Task: estimate the r2SCAN result for Sr<sub>4</sub>Ca<sub>4</sub>Ti<sub>3</sub>Ge<sub>5</sub>O<sub>24</sub> (I4<sub>1</sub>/a, No. 88).
Answer: formation energy -2.86 eV/atom

Task: estimate the HSE06 result for MnCrTh2S6 (P21/c).
Answer: calculated band gap 1.87 eV

Task: estimate the r²SCAN+rVV10 result for Rh<sub>2</sub>OS<sub>2</sub> (P2/c, No. 13).
Answer: calculated least direct gap 0.53 eV

Task: estimate the r2SCAN result for Fe<sub>16</sub>Al<sub>4</sub>Ge<sub>3</sub>O<sub>32</sub> (P1, No. 1).
Answer: magnetic moment 1.13 μB/atom

Q: What does r²SCAN+rVV10 give for Si<sub>3</sub>BP<sub>5</sub> (P6<sub>3</sub>/mmc, No. 194)?
A: The formation energy is 0.12 eV/atom.

Q: What does r2SCAN give for BiNbO<sub>4</sub> (Pnna, No. 52)?
A: The magnetic moment is 0.00 μB/atom.

Q: What does r2SCAN give for ordered RhCd<sub>0.5</sub>Zn<sub>0.5</sub> (Fm-3m, No. 225)?
A: The bulk modulus is 172 GPa.

Task: estimate the r²SCAN+rVV10 result for YZn<sub>3</sub>Ga (I4mm, No. 107) (non-spin-polarized).
Answer: formation energy -0.47 eV/atom

Task: estimate the r²SCAN+U+rVV10 result for CrRuSbO<sub>7</sub> (P-1, No. 2) (remark: the magnetic order is undecided).
Answer: largest atomic moment 2.43 μB, magnetisation 0.00 T and size of the spin polarisation at Fermi level 1 %

Q: What does optB86b-vdW give for Ba2Ru (P-3m1)?
A: The density is 5.58 g/cm³, the energy above competing phases is 531 meV/atom and the states at Fermi level is 1.57 per eV per atom.

Q: What does r²SCAN+U give for Zn<sub>2</sub>FeScO<sub>5</sub> (P6<sub>3</sub>/mmc, No. 194)?
A: The volume is 11.8 Å³/atom.

Q: What does r²SCAN+rVV10 give for Zn<sub>3</sub>Bi (P3, No. 143)?
A: The volume is 21.2 Å³/atom.